Simulation summary

| Formula | Space group | Method | Volume per atom [Å³/atom] |
|---|---|---|---|
| Hf1 Ir2 Si4 Ti1 Y4 | I-42m | r2SCAN meta-GGA | 19.8 |